Calculated properties

[G0W0@ωB97X-D3(BJ)//ωB97X-D3(BJ)] gaseous Nb(O)HEt2, name: diethylhydridooxoniobium (remark: not checked against measurements): EB of occupied level 1 (numbered from the HOMO, degenerate levels grouped) = 9.0 eV, EB of occupied level 2 (numbered from the HOMO, degenerate levels grouped) = 9.6 eV, EB of occupied level 3 (numbered from the HOMO, degenerate levels grouped) = 10.4 eV, EB of occupied level 4 (numbered from the HOMO, degenerate levels grouped) = 11.9 eV, EB of occupied level 5 (numbered from the HOMO, degenerate levels grouped) = 12.0 eV, EB of occupied level 6 (numbered from the HOMO, degenerate levels grouped) = 12.9 eV
[optB86b-vdW on r²SCAN geometries] Hf [P63/mmc], Sb migration by the vacancy mechanism, on Hf's site, paired with a vacancy of Hf (remark: the same calculation in r2SCAN missed its lab check on differences between solutes): activation energy of diffusion with equilibrium vacancies = 3.00 eV, diffusion activation energy at constant vacancy concentration = 0.68 eV
[r²SCAN ΔSCF on r²SCAN+rVV10 geometries] α-cristobalite SiO₂(101) with a surface OCH₃ density of 4.9 nm⁻², Cl atom (bonded to C of the surface) of reacted SiCl4 (split into Cl3Si (on O) and CH3Cl (with CH3 from the slab, with no bond to the surface)), surface coverage 0.61 nm⁻² (remark: its lab check passed, but had no case like this; other products may be lower): Cl 2p3/2 core ionization energy (relative to the vacuum level of the surface with no adsorbate, calibrated using one experimental peak) = 204.56 eV
[a mean-field microkinetic model on r²SCAN+rVV10//rev-vdW-DF2 (worse than guessing on published processes)] thermal Mo₅Si₃ ALD on Si-terminated Mo₅Si₃(110) with Mo(N(CH₃)₂)4 as the molybdenum precursor and SiH₃N(CH₃)₂ as the subsequent co-reactant, doses: 10 Pa for 2 s then 100 Pa for 10 s, with 5 s purges (remark: this model missed its lab check; growth from the precursor alone may be false; the model has no sink for the precursor's carbon, so any that stays limits growth; saturation is unsure, as dense layers rebuild the surface; no growth of Mo5Si3, with solid C favoured; that may be false, as this functional puts deposition too far uphill): net number of Mo atoms deposited per unit area per cycle at 100 °C = 0.00 atoms/nm², net number of Si atoms deposited per unit area per cycle at 100 °C = 0.00 atoms/nm²
[r²SCAN + harmonic transition-state theory] N vacancy near the Si₃N₄/Al₀.₂₅Ga₀.₇₅N interface, polar faces of Al₀.₂₅Ga₀.₇₅N, 3.9 Å into the Al0.25Ga0.75N from interface 1, the metal face, (0001), of Al0.25Ga0.75N against Si3N4, total charge +1, reaction: the N vacancy + H2 → 2 H on its cations (remark: one path at one site in one model; only H's modes are counted; no tunnelling; not checked against measurements): hydrogen/deuterium rate ratio of the back reaction at 125 °C = 1.1, hydrogen/deuterium rate ratio of the back reaction at 400 °C = 1.2
[LAK on r²SCAN geometries] indium gallium oxide (amorphous, 1 In per 5 Ga), Ga atom (bonded to 4 O; 2.84 Å from the defect) at interstitial H (charge -1; as H on metal; nearest metals Ga at 1.5 Å, In at 2.5 Å, Ga at 2.8 Å, Ga at 2.9 Å and Ga at 3.2 Å) (remark: such values missed their lab check; a learned potential made the glass; usually not the lowest form at this charge): ⁷¹Ga quadrupole coupling C_Q (eQV_zz/h) = 17.4 MHz
[HSE06-D3(BJ)//r²SCAN+rVV10] β-phase Si₃N₄(0001) with surface group densities of 6.0 nm⁻² (NH₂) and 6.0 nm⁻² (NH), reaction N-H* + Sb(OEt)3 → N-Sb(OEt)2* + EtOH (first ligand exchange), lateral cell area of 1.50 nm² (remark: r2SCAN+rVV10 missed its lab check on barriers): ΔE‡ (from the adsorbed state) = 0.95 eV, transition-state energy relative to the separated reactants = -0.21 eV, reverse activation energy from the adsorbed products = 0.79 eV, maximum uphill energy along the full pathway through desorption, from any state to any later one = 0.95 eV
[r²SCAN ΔSCF on r²SCAN+rVV10 geometries] bare wurtzite ZnO(10-10), Cl atom (in Cl3Si; bonded to Si, and to Zn of the surface; Cl-Si 2.17 Å, Cl-surface Zn 2.42 Å) of the adsorbed product of the step Si2Cl6 → SiCl3* + SiCl3* (SiCl3 = trichlorosilyl), coverage 0.75 per nm² (remark: its lab check passed, but had no case like this; the product may have lower forms): Cl 2p3/2 core ionization energy (relative to the vacuum level of the surface with no adsorbate, calibrated using one experimental peak) = 204.86 eV
[LAK ΔSCF on r²SCAN geometries] a-Ga₂O₃, Ga atom (with a share of the trapped electrons; neighbours O at 1.95, 1.97 and 2.05 Å; nearest metal Ga at 2.46 Å; 1.43 Å from the defect) at an O vacancy (charge 0; the missing O was bonded to 3 Ga; nearest metals Ga at 1.4 Å, Ga at 1.5 Å, Ga at 2.8 Å, Ga at 3.2 Å and Ga at 3.3 Å) (remark: not checked against measurements; a learned potential made the glass): Ga 2p core-level binding energy shift relative to the Ga average in the defect-free film = 0.05 eV
[r²SCAN on HSE06 geometries] zircon (ZrSiO₄), Al dopant on a Si site (Al_{Si}), +1 charge state, S = 1, near-C2 symmetry (remark: a lower, rearranged state exists): total aluminum spin population = -0.01 electrons, total oxygen spin population = 2.08 electrons, total silicon spin population = -0.01 electrons, total zirconium spin population = -0.05 electrons
[DFT-r2SCAN] amorphous mixed oxide of indium, gallium and zinc in the atomic proportions 3:1:1, In atom (bonded to 6 O at 2.09 to 2.40 Å), non-defective cell, melt-quench realization 6 (remark: such values missed their lab check, which had only other elements; a learned potential made the glass): ¹¹⁵In C_Q = -162 MHz, EFG asymmetry parameter η = 0.82
[r²SCAN+rVV10] Ge(110), with one H on each top Ge atom, etch step (*Ge)(*GeH)2GeH + N2O(g) → (*Ge)(*GeH)GeH-O-*GeH + N2(g) (N2O inserting O into the Ge-Ge chain bond), 1.36 nm² cell: change in perpendicular dipole moment per cell from the starting surface to the end of the step (positive towards the vacuum, any evolved gas removed) = -0.13 e Å
[r²SCAN+rVV10] 1T-HfS2 [P-3m1], Mo on Hf's site (remark: this charge state isn't settled): nearest-neighbor Mo-S distance (charge state +2) = 2.29 Å, Mo dopant offset from the lattice site at q = +2 = 0.37 Å, nearest-neighbor Mo-S distance (charge state +1) = 2.25 Å, Mo dopant offset from the lattice site at q = +1 = 0.29 Å, nearest-neighbor Mo-S distance (charge state 0) = 2.46 Å, Mo dopant offset from the lattice site at q = 0 = 0.01 Å
[PBEsol on HSE06 geometries] corundum (Al₂O₃), Hf–vacancy complex (Hf_{Al}–V_{O}), charge 0, spin 1/2, about C1 symmetry, nucleus: Al with 5 O at 1.85 to 2.00 Å, 3.15 Å from the atom with the most spin: quadrupole coupling constant CQ(²⁷Al) = 1.78 MHz, integrated spin magnetization in the atom's Voronoi volume = -0.010 electrons
[RPBE//rev-vdW-DF2] Ir(CH₂CHCH₂)(CO)₃(a) → Ir(CH₂CHCH₂)(CO)₂(a) + CO(a) on Ir(211) precovered with 7.7 × 10¹⁴ NH/cm², lateral cell area: 1.82 nm² (remark: an adsorbed state may be short-lived; it may split as it lands): ETS − EIS, with the adsorbed reactant as initial state = 0.02 eV
[DFT-r2SCAN] ferroelectric orthorhombic HfO₂, C–Y complex (C_{O}–Y_{Hf}), charge -1, at a 4-fold site of O, C1 symmetry, local vibrational mode: the only one, an asymmetric Hf-C-Hf stretch (remark: its lab check passed, but had no case like this): Δω_harm (¹²C→¹³C at defect C) = -28.3 cm^-1
[ωB97M-V/SMD//B3LYP-D4] intermediate in the aqueous cleavage of the Si-C bond of Si(OH)3-C6H5 (a cluster model of a low-k film, as made or after a plasma) by OH⁻, 3 further explicit waters, etchant at 1 mol/L, associative path; at this point: adduct: Si(central)–C(leaving) Wiberg index = 0.68, net atomic charge of the silicon centre from intrinsic atomic orbitals = 1.77 e, IAO charge on the leaving C = -0.41 e
[one-shot HSE06 on r²SCAN+rVV10 orbitals and geometries] β-Ga₂O₃(100) slab in vacuum (6 cation layers, bulk space group C2/m), indexed on a 12.2 × 3.0 × 5.8 Å cell, 2×1 cell, bare, doped with 1 Sn for Ga and 1 N for O per 35 Å² cell, dopants in the outermost cation layer (remark: the same calculation in r2SCAN+rVV10 missed its lab check): segregation energy from the film's middle (negative if favorable) = 0.169 eV per Sn
[r²SCAN+rVV10] strontium-doped tetragonal HfO₂ (P42/nmc), 3.12% of cation sites, with O vacancies on 1.56% (compensating) plus 3.12% (uncompensated) of O sites, relaxed lattice parameters and positions (zero stress), one Hf₃₁SrO₆₁ SQS, no configurational averaging (remark: this method missed its lab check; the tetragonal cell is distorted, and is tetragonal only on average): total energy relative to the ferroelectric orthorhombic phase (Pca21) = 37.1 meV per formula unit
[DFT-HSE06] La/W co-doped tetragonal HfO₂ (P42/nmc) with 6.25% La and 3.12% W on the cation sites, relaxed lattice parameters and positions (zero stress), one Hf₂₉La₂WO₆₄ SQS, no configurational averaging (remark: not checked against measurements; the tetragonal cell is distorted, and is tetragonal only on average): calculated Eg (counting any defect levels) = 4.5 eV
[DFT-r2SCAN] GaP [F-43m], As on Ga's site at the Ga core of the 90° Shockley partial, Burgers vector 1/6⟨112⟩, line along ⟨110⟩, glide plane (111), core structure: glide set, with the double-period reconstruction, one defect per 15.4 Å of line (remark: not checked against measurements): +2/+1 charge-state transition energy in the bulk crystal, away from the dislocation, referenced to the bulk valence band edge = 0.43 eV, +1/0 charge-state transition energy in the bulk crystal, away from the dislocation, referenced to the bulk valence band edge = 0.87 eV
[PBEsol ΔSCF on r²SCAN+rVV10 geometries] clean anatase-TiO₂(101) slab, F atom (bonded to Xe, and to Ti of the surface) of intact adsorbed XeF2, surface coverage 0.86 nm⁻² (remark: not checked against measurements; at best metastable, as a reacted form is lower; less sure, as electrons probably drifted into a level that the hole pulls down): F 1s BE shift (reference: F attached to Xe in XeF₂ vapor) = -0.42 eV
[r²SCAN molecular dynamics] clean Si(100)-p(2×2) buckled-dimer surface after addition of 10.2 Br atoms per nm², recoil ejection of Br from the surface, kick along the outward normal to the Br atom, which has 1 Br-Si bond to the surface and is outermost, 1.18 nm² cell at 0 K, one trajectory after a recoil of 3.014 eV, the departing fragment being the kicked atoms with any ligands that hung on them, less any that have broken away: surface-normal kinetic energy of the escaping fragment at 375.07 fs = 0.17 eV
[DFT-HSE06] C [Fd-3m], divacancy (V_{C}–V_{C}), charge -1, spin 1/2, about Cs symmetry, nucleus: C with 4 C at 1.54 to 1.55 Å, 5.3 Å from the atom with the most spin, mean of 2 alike (remark: may be spin-contaminated): A(¹³C) principal value (smallest in magnitude) = -23.7 MHz, A(¹³C) principal value (second largest in magnitude) = -24.0 MHz, ¹³C hyperfine tensor eigenvalue with the largest absolute value = -35.7 MHz, core-polarization correction to the ¹³C Fermi-contact hyperfine coupling = 3.78 MHz
[DFT-PBEsol] a 2-atom Nb cluster on bare θ-TaN(0001), ending in Ta, lowest flat-lying form: minimum Nb-Nb interatomic distance in the cluster = 2.29 Å, closest contact with a surface Ta atom = 2.59 Å, Bader net charge on the supported cluster (positive = electron-deficient) = -0.13 e, cluster net spin magnetic moment from Hirshfeld analysis = 0.0 Bohr magnetons, adhesion energy of the cluster to the support, without cluster relaxation energy (positive = attractive) = 9.74 eV
[r²SCAN+rVV10] a bilayer of H-MoSTe (S-Mo-Te from the bottom) in AbA CbC stacking, sites lettered from the bottom, anions in capitals (remark: not checked against measurements; rough, as the gap is nearly or fully closed): calculated Eg = 0.0 eV
[rev-vdW-DF2] SiH₂I₂ adsorbed on Si-terminated PtSi(011) (axes b < a < c) precovered with 17.7 Pt per nm², lateral cell area: 1.58 nm² (remark: an adsorbed state may be short-lived; it may split as it lands): sum of net atomic Bader charges over the adsorbate = 0.38 e, ΔΦ_ads = -0.66 eV, maximum harmonic vibrational wavenumber of the adsorbate = 2149 cm^-1
[PBE0-D3(BJ)/SMD//B3LYP-D4] the aqueous oxidation of the Ge-Ge bond of GeH2(GeH3)-GeH3 (a cluster model of germanium) by H2O2, 4 further explicit waters, etchant at 1 mol/L, one-step oxidation (remark: this method missed its lab check): ΔG of the reactant complex vs. separated reactants (25 °C) = 23.9 kJ/mol, transition-state Gibbs free energy relative to separated reactants, formation of 2 Ge-O bonds with Ge-Ge and O-O cleavage at 25 °C = 155.7 kJ/mol, ΔG(separated reactants → product complex) at 25 °C = -316.6 kJ/mol
[DFT-r2SCAN] amorphous mixed oxide of indium, gallium and zinc in the atomic proportions 2:1:3, Zn atom (bonded to 3 O; to 4 O without the defect; 1.77 Å from the defect) at an O vacancy (charge 0; the missing O was bonded to 2 In and 2 Zn; nearest metals In at 1.6 Å, Zn at 1.8 Å, In at 2.3 Å, Zn at 2.5 Å and Zn at 3.4 Å) (remark: such values missed their lab check; a learned potential made the glass): electric quadrupole interaction constant C_Q(⁶⁷Zn) = 25.3 MHz, EFG asymmetry parameter η = 0.68
[r²SCAN+rVV10] aluminum-doped Hf₀.₅Zr₀.₅O₂ in the polar Pca2_1 phase, Al on 6.25% of cation sites with compensating V_O on 1.56% of O sites, uniform cation-plane-crossing switching path through Pbcm (oxygen crosses), (001) film, ε_biax = +1%, one quasirandom Hf₁₅Zr₁₅Al₂O₆₃ cell: V‡ per cation site = 32.86 Å^3, calculated Eg (at the transition state) = 3.8 eV
[DFT-PBEsol] Ni [Fm-3m], sheared along [-1-12] on (111), cell otherwise free to relax (remark: past the first instability in PBEsol): ρv² of the slowest elastic wave under 17.5% shear strain = -5.7 GPa, ρv² of the slowest elastic wave under 21% shear strain = -20.0 GPa
[HSE06 on r²SCAN geometries] indium gallium oxide (amorphous, 1 In per 1 Ga), O atom (bonded to 3 In and 1 Ga; 3.32 Å from the defect) at an O vacancy with one H 2.1 Å away (charge -1; as H on metal; the missing O was bonded to 1 In and 2 Ga; the metals nearest to the vacant site are Ga at 1.4 Å, In at 1.7 Å, Ga at 2.5 Å, Ga at 3.4 Å and Ga at 3.4 Å) (remark: such values missed their lab check; a learned potential made the glass; the structure isn't a minimum in HSE06; metals trap two of the electrons, and in HSE06 such forms are almost never as stable as charge +1): ¹⁷O C_Q = -3.92 MHz